When hexagonal LaTaGe3(10-11) surface (P63/mmc) (top layer half a plane of Ge, then Ta) is calculated with r²SCAN, the work function is 4.6 eV.
We ran r²SCAN on the (11-3) surface of Sr3BiO6 (P21/c) (ending in O over 2 O) and found that its work function is 5.4 eV.
When cubic PdGe2(100) surface (Fm-3m) (top layer half a plane of Pd, then 2 Ge) is calculated with r²SCAN, the work function is 4.9 eV.
We ran r²SCAN on the (110) surface of HfZr2Si2 (P4/mbm) (ending in half a plane of Si over Zr2Si2) and found that its work function is 4.5 eV.
We ran r²SCAN+rVV10 on tetragonal La2Te(103) surface (I4/mmm) (top layer Te, then La) and found that its work function is 3.5 eV.
When hexagonal Sc2Fe3Si(0001) surface (P63/mmc) (top layer half a plane of Si, then Sc) is calculated with r²SCAN, the work function is 3.4 eV.
When tetragonal BaLa5Te8(110) surface (I-4) (top layer Ba, then Te) is calculated with r²SCAN+rVV10, the work function is 1.9 eV.
When hexagonal ScZrNi4Al2(10-11) surface (P-6m2) (top layer half a plane of Al, then Zr) is calculated with r²SCAN, the work function is 3.6 eV.
We ran r²SCAN on C15 CaPd2(100) surface (top layer half a plane of Ca, then 2 Pd) and found that its work function is 3.4 eV.
When the (100) surface of CaYPt4Si4 (P4mm) (ending in YPt2Si2 over CaPt2Si2) is calculated with r²SCAN, the work function is 4.4 eV.
When MgCu4Sn-type YMgNi4(311) surface (top layer Ni, then Y) is calculated with r²SCAN, the work function is 3.7 eV.
When hexagonal Zr3CoNiIrAl3(11-20) surface (P-6) (top layer Al, then Zr) is calculated with r²SCAN, the work function is 3.8 eV.
We ran r²SCAN+rVV10 on the (131) surface of La6P5 (C2/m) (ending in La6P5 over La6P5) and found that its work function is 2.8 eV.
We ran r²SCAN on the (001) surface of CaAu2 (Imma) (ending in Ca over 2 Au) and found that its work function is 2.8 eV.
When tetragonal La2PdGa7(001) surface (P4mm) (top layer Ga, then 2 Ga) is calculated with r²SCAN, the work function is 4.5 eV.
When MgAgAs-type TiPtGe(100) surface (top layer half a plane of Pt, then TiGe) is calculated with r²SCAN, the work function is 4.2 eV.